Calculated properties

HfMoMn [Imma] by r2SCAN+DMFT at 600 K with a fixed double counting, paramagnetic, with an assumed rate for phonons (remark: with mostly assumed scattering) → DMFT-calculated specific electrical resistance at 600 K 57 μΩ cm
Zr₂Co₁₂P₇ [P-6] by r2SCAN+DMFT at 600 K with a fixed double counting, paramagnetic, with an assumed rate for phonons → DMFT-calculated specific electrical resistance at 600 K 221 μΩ cm
Mn₃Al₄ [Immm] by r2SCAN+DMFT at 600 K with a fixed double counting, paramagnetic, with an assumed rate for phonons → DMFT-calculated specific electrical resistance at 600 K 196 μΩ cm, Seebeck coefficient S at T = 600 K from dynamical mean-field theory 7.3 uV/K
ScCoSn [Pnma] by r2SCAN+DMFT at 600 K with a fixed double counting, paramagnetic, with an assumed rate for phonons (remark: with mostly assumed scattering) → DMFT-calculated specific electrical resistance at 600 K 162 μΩ cm, Seebeck coefficient S at T = 600 K from dynamical mean-field theory 3.5 uV/K
CrFeAs₂ [Pnnm] by r2SCAN+DMFT at 600 K with a fixed double counting, paramagnetic, with an assumed rate for phonons → DMFT-calculated specific electrical resistance at 600 K 141 μΩ cm, Seebeck coefficient S at T = 600 K from dynamical mean-field theory -18.8 uV/K
Fe₆Ga₂C [P4/mmm] by r2SCAN+DMFT at 600 K with a fixed double counting, paramagnetic, with an assumed rate for phonons → DMFT-calculated specific electrical resistance at 600 K 125 μΩ cm, Seebeck coefficient S at T = 600 K from dynamical mean-field theory 3.9 uV/K
Nb₂MnFe₃ [P6₃/mmc] by r2SCAN+DMFT at 600 K with a fixed double counting, paramagnetic, with an assumed rate for phonons → DMFT-calculated specific electrical resistance at 600 K 75 μΩ cm
MnFe₃Al₄ [P4/mmm] by r2SCAN+DMFT at 600 K with a fixed double counting, paramagnetic, with an assumed rate for phonons → DMFT-calculated specific electrical resistance at 600 K 102 μΩ cm, S(600 K) from paramagnetic DMFT -3 uV/K
SmMn6Sn6 [P6/mmm] by r2SCAN+DMFT at 600 K with a fixed double counting, paramagnetic, with an assumed rate for phonons → DMFT-calculated specific electrical resistance at 600 K 217 μΩ cm, S(600 K) from paramagnetic DMFT -1 uV/K
Heusler Co2FeGe [Fm-3m] by r2SCAN+DMFT at 600 K with a fixed double counting, paramagnetic, with an assumed rate for phonons → DMFT-calculated specific electrical resistance at 600 K 162 μΩ cm, S(600 K) from paramagnetic DMFT -41 uV/K